| Formula | Space group | Functional | Mean density of states in a window of roughly ±0.2 eV centred on E_F [states/eV per atom] |
|---|---|---|---|
| NbSi₄C₃Ge₂ | P3m1 | r2SCAN | 0.290 |
| Hf2WSiC4 | P3m1 | r2SCAN | 0.358 |